Computed values

Crystal  Symmetry  System  Method  Remark  Result
TiPd  P4/mmm, #123  (110) surface, d<sub>slab</sub> = 3.9 Å  r²SCAN+rVV10  -  density of states within about 0.2 eV of the Fermi energy 1.656 states/eV per atom
LaIrAl  -  film, in (010) orientation,, approximately 8 Å thick, indexed in the unit cell of the ordered structure  r2SCAN meta-GGA  -  density of states within about 0.2 eV of the Fermi energy 0.648 states/eV per atom
Zn<sub>2</sub>InAl<sub>2</sub>  I4/mmm, #139  (100) surface, d<sub>slab</sub> = 7.9 Å  r2SCAN meta-GGA  doubtful  density of states within about 0.2 eV of the Fermi energy 0.307 states/eV per atom
Mn4AlC2As  P-6m2  -  DFT-LDA  -  density of states within about 0.2 eV of the Fermi energy 0.638 states/eV per atom; spin polarization ratio near the Fermi energy -16.31 %; maximum atom-resolved spin moment 1.942 μ_B
DyTlSe2  R-3m  -  PBEsol+SOC  -  density of states within about 0.2 eV of the Fermi energy 1.797 states/eV per atom; maximum atom-resolved spin moment 4.622 μ_B; max. abs. orbital moment on a single atom 2.979 μ_B
MgScNiCu  F-43m  -  BLYP  -  density of states within about 0.2 eV of the Fermi energy 0.711 states/eV per atom; mean carrier speed at the Fermi energy 5.087 10⁵ m/s
La<sub>6</sub>Ag<sub>5</sub>Al  -  film, in (010) orientation,, thickness ≈ 8 Å, indexed as {110} in the underlying cubic cell, Zn substituted for the outermost Ag  r2SCAN meta-GGA  doubtful  density of states within about 0.2 eV of the Fermi energy 0.930 states/eV per atom
Ca<sub>2</sub>Ir<sub>2</sub>In  -  film, in (100) orientation,, ca. 10 Å thick, in the ordered crystal's own setting, outermost Ca sites occupied by Sr  WC  -  density of states within about 0.2 eV of the Fermi energy 0.538 states/eV per atom
Sc3CoIn3Ge2  P-62m  (10-10) surface, 6.1 Å film  DFT-LDA  -  density of states within about 0.2 eV of the Fermi energy 0.728 states/eV per atom
UCuSb<sub>2</sub>  P4/nmm, #129  -  DFT-LDA  -  density of states within about 0.2 eV of the Fermi energy 2.206 states/eV per atom; spin polarization ratio near the Fermi energy 84.80 %; maximum atom-resolved spin moment 2.064 μ_B
HfPdSi<sub>2</sub>  Pmc2<sub>1</sub>, #26  (010) surface, d<sub>slab</sub> = 7.0 Å  r²SCAN+rVV10+SOC  -  density of states within about 0.2 eV of the Fermi energy 0.664 states/eV per atom
Ta<sub>4</sub>Ru<sub>5</sub>Zn  P4/mmm, #123  (110) surface, d<sub>slab</sub> = 4.5 Å  r²SCAN+SOC  doubtful  density of states within about 0.2 eV of the Fermi energy 0.727 states/eV per atom